First-principles data

r²SCAN+rVV10 run on KCrAs in P4/nmm finished: net magnetization = 0.00 Bohr magnetons per atom
r²SCAN+rVV10 run on KBiTi₂O₆ in R3 finished: net magnetization = 0.00 Bohr magnetons per atom
DD-r²SCANH with spin-orbit coupling run on FrBHBr₃ in Pnma finished: Eg^dir − Eg (DD-r2SCANH) = 0.06 eV
r²SCAN run on Ti₂Ru₃RhSi₂ in Pn-3m finished: maximum local moment m_max = 0.44 μB, volume magnetization μ0M = 0.10 T, absolute DOS spin polarization at EF = 41 %, energy gain of the FM state over the most stable alternative spin configuration = 11 meV per magnetic atom
PBE run on Gd₂MnTiO₆ in P2₁/c finished: calculated Eg^dir = 0.65 eV
G0W0@HSE06 run on delafossite AgCrO₂ in R-3m finished: minimum spin-conserving direct band gap (HSE06+G0W0) = 3.84 eV, CBM spin splitting ΔE_CBM (G₀W₀/HSE06) = 0.00 eV, G₀W₀(HSE06) fundamental gap = 3.43 eV, exchange splitting of the valence band maximum from G0W0 on top of HSE06 = 0.00 eV; vs expt.: band gap = 1.68 eV
HSE06 run on BiAlO₃ in Cm finished: calculated band gap Eg = 3.18 eV
r²SCAN run on Li₃Fe₃Te₂O₁₂ in P1 finished: volume = 10.1 Å3/atom